At the HSE06 level, tetragonal yttrium thiophosphate (I41/acd, #142) shows a calculated bandgap of 3.2 eV.

Measurements on PbI2 (hexagonal, P-3m1) find a band gap of 2.32 eV (298 K). According to HSE06, 12R-lead(II) iodide has a calculated bandgap of 2.9 eV.